DFT results

A neutral rhodium-on-gallium antisite defect (8-fold site) in CrGa$_{3}$Rh$_{4}$ [R-3m, No. 166] (32-site supercell, all Δμ = 0 relative to the elemental phases) was studied in GGA-PBEsol, where its formation energy equals 2.22 eV. Within PBEsol+DMFT, the (100) surface of KNaMoO2F4 [P4/nmm] (6.0 Å film) is found to have a largest lasting moment of a d shell in the paramagnet of 0.000 μB and a largest instantaneous moment of a d shell of 1.468 μB. ordered CaIrGa$_{0.5}$Al$_{0.5}$ [C2/c, No. 15] was studied in GGA-PBEsol, where its calculated band gap equals 0.00 eV. A (11-20) surface slab of NiF$_{3}$ (nickel(III) fluoride) (slab thickness of about 10 Å) was studied in HSE, where its ionization energy equals 10.19 eV. Within r²SCAN, the B$_{2}$Ga$_{2}$InSb$_{5}$(11-20) surface [R3m, No. 160] (4.1 Å slab) is found to have an ionization energy of 5.22 eV. Within DFT-LDA, Co$_{2}$Ga$_{3}$HfNi$_{2}$ [P-4m2, No. 115] is found to have a volume of 12.3 Å³/atom. Within SevenNet-l3i5 (machine-learned potential), the B$_{2}$CoCr$_{2}$(101) surface [P4/mbm, No. 127] (5.2 Å slab) is found to have a surface energy of 3.86 J/m2. Within HSE, indium-site gallium in HgInPSe [R3m, No. 160] (Ga doping level: 7.69%) is found to have a lattice constant a of 4.221 Å, a lattice constant c of 21.05 Å, a mean distance from the doped site to its 4 nearest neighbours of 2.426 Å and a change in volume per atom of -0.976 %. Within HSE, Ba$_{4}$ClSbTe$_{2}$ [I4/mmm, No. 139] is found to have a calculated smallest direct gap of 1.235 eV. Within MACE-MPA-0 (machine-learned potential), the Au$_{3}$Cu(100) surface [I4/mmm, No. 139] (9.9 Å slab) is found to have a surface energy of 0.93 J/m2. Si substituting for Ge (site 1 of 3) in La2Pt3HfGe4 [C222] (1 in 12) was studied in HSE, where its density of states within about 0.4 eV of the Fermi level equals 0.288 states/eV per atom. Within HISS, the (100) surface of VAlO3 [P21/m] (19.6 Å film) (remark: not the ground state) is found to have an ionization energy of 7.21 eV. the ordered Zr$_{0.5}$Ti$_{0.5}$Si$_{2}$(010) surface [P-1, No. 2] (15.1 Å slab) was studied in r²SCAN, where its work function equals 3.80 eV. CdZnSe2 [Pmn21] was studied in GGA-PBEsol, where its hole mass (harmonic mean over directions) equals 0.184 m_e, its shear modulus (Hill average) equals 20.66 GPa, its Young's modulus (Hill average) equals 55.37 GPa, its Poisson's ratio (Hill average) equals 0.340, its longitudinal speed of sound in a polycrystal equals 3.920 km/s and its transverse speed of sound in a polycrystal equals 1.931 km/s. A (110) surface slab of CoPt$_{5}$ (film thickness ~8 Å, {100}-oriented with respect to the parent cubic axes, Ni in place of the outermost Co) was studied in r²SCAN, where its work function equals 5.49 eV. AlPdPt$_{2}$Ti$_{3}$Zn$_{2}$ [Amm2, No. 38] was studied in HISS (remark: doubtful: the cells may be in different spin or electronic states, so their differences needn't come from the stated change), where its density of states within about 0.4 eV of the Fermi level equals 0.444 states/eV per atom. Within SOGGA, a neutral lithium interstitial in FeN$_{3}$Sr$_{3}$ [P6$_{3}$/m, No. 176] (28-site supercell, all Δμ = 0 relative to the elemental phases) (remark: doubtful: it includes the strain energy of another functional's geometry) is found to have a formation energy of 1.37 eV. Within WC, the N$_{2}$TiZr$_{2}$(010) surface [C2/m, No. 12] (4.6 Å slab) is found to have a density of states within about 0.2 eV of the Fermi level of 0.472 states/eV per atom. Within r²SCAN, Ni$_{2}$TeY$_{2}$ [P-6m2, No. 187] is found to have a density of states within about 0.4 eV of the Fermi level of 0.828 states/eV per atom. InGeTe3 [P-31m] was studied in SG4 (remark: doubtful), where its mean electronic relative permittivity equals 14.80 and its long-wavelength refractive index (mean over directions) equals 3.847. Within r²SCAN, the TiZnZr$_{4}$(110) surface [P4/mmm, No. 123] (8.7 Å slab) is found to have a density of states within about 0.2 eV of the Fermi level of 1.411 states/eV per atom. CGeSi$_{12}$ [R3m, No. 160] was studied in TM, where its density of states within about 0.4 eV of the Fermi level equals 0.060 states/eV per atom. Within HSE, FeIr$_{3}$ [Pm-3m, No. 221] is found to have a density of states within about 0.4 eV of the Fermi level of 0.657 states/eV per atom, a spin polarisation near the Fermi level of 12.01 % and a largest spin moment on one atom of 3.621 μB. Within GGA-PBEsol, a neutral hydrogen interstitial in La$_{3}$O$_{7}$Sb [Cmcm, No. 63] (44-site supercell, all Δμ = 0 relative to the elemental phases) is found to have a formation energy of 1.27 eV. Within DFT-LDA, the (11-20) surface of RuPt [R-3m] (4.1 Å film) is found to have a density of states within about 0.2 eV of the Fermi level of 1.850 states/eV per atom. Within HSE, rhodium-site palladium in Cu$_{6}$PtRh [P4/mmm, No. 123] (1 in every 4 substituted) is found to have a density of states within about 0.4 eV of the Fermi level of 0.365 states/eV per atom. the AgCuSr(11-20) surface [P-6m2, No. 187] (11.2 Å slab) was studied in r²SCAN, where its surface energy equals 0.83 J/m2. Ge substituting for Ga in Ti6Ga2P [P-62m] (1 in 6) was studied in r²SCAN+SOC, where its substitution energy equals -0.85 eV. Within HISS+SOC, S$_{6}$Sn$_{2}$Zr [P-31m, No. 162] is found to have a calculated smallest direct gap of 2.125 eV and a hole mass (harmonic mean over directions) of 0.936 m_e. Within r²SCAN+D3(BJ)+SOC, a 2D slab of ordered MoS$_{1.5}$Te$_{0.5}$ [P2/m, No. 10] (2 layers thick) is found to have an electron affinity of 3.62 eV. ordered Al$_{0.125}$In$_{0.125}$Ga$_{0.75}$Te$_{0.75}$Se$_{0.25}$ [Cm, No. 8] was studied in PET-OMat-S+D3(BJ) (machine-learned potential), where its volume equals 29.1 Å³/atom. Within r²SCAN, the CoGe$_{2}$Nb(101) surface [P4/nmm, No. 129] (13.5 Å slab) is found to have a mean distance to the nearest neighbour of 2.479 Å, a distance between the film's outermost nuclei of 13.02 Å and a shortest distance between two atoms of 2.256 Å.